Calculated properties

We ran a learned potential on amorphous Si52Al30Y18 oxide and found that its density is 2.930 g/cm³, its number density is 72.82 atoms/nm³ and its mean coordination of the cations is 4.512.